DFT results

formula, symmetry, case, method, cell length a [angstrom], cell parameter along the b axis [angstrom], lattice parameter c [angstrom], average bond length at the dopant site (4 nearest neighbors) [angstrom], relative change in mean atomic volume [%]
AgCuGa₂Se₂Te₂, "C2, No. 5", "substitutional Zn impurity at the Ga site (site 1 of 2), x_Zn = 25%", r²SCAN, 8.212, 11.89, 5.860, 2.539, -0.798